First-principles data

We ran DFT (r2SCAN) on Na2RbSbSeS3 (Cm, monoclinic) and found that its mean bond length between the Rb site and its 18 nearest neighbours is 3.946 Å.